[MACE-MPA-0 (machine-learned potential)] BaSrGeS₄ (P2₁/m), -0.8% uniaxial strain along [100]: energy relative to the unstrained cell = 0.193 meV/atom, uniaxial stress, positive in tension = -0.273 GPa
[TM] Mn₃AlB₄ (Pmmm): calculated band gap = 0.00 eV